Crystal  Case  Functional  Remark  Oxygen–silicon bond length [Å]  d(O–Sb_ads) [Å]  H···acceptor distance of the hydrogen bond accepted from O [Å]
amorphous SiO$_2$ with a surface OH density of 4.1 nm⁻²  surface O atom (bonded to Si, and to Sb of the adsorbate; accepting an H bond from O; 0.7 Å below the adsorbate-free surface's top heavy atom; one of 2 alike) beside the adsorbed product of the step O-H* + O-Sb(NMe2)2* → (O)2Sb(NMe2)* + HNMe2 (earlier: Sb(NMe2)3 binds at O-H and loses NMe2 as HNMe2), areal coverage of 0.69 per square nanometer  r2SCAN+rVV10  one small patch, and a learned potential made the glass; the surface is metastable, as it has a lower form; the product may have lower forms  1.61  2.03  1.76